According to DFT-r2SCAN, rhombohedral Ca1 Cu1 O6 Ru1 Sr1 (space group R3) (remark: doubtful: the cell and its end members may not have kept one structure) has a ΔH_mix relative to Ca₂RuCuO₆ (R3) and Sr₂RuCuO₆ (R3) of 17.50 meV/atom.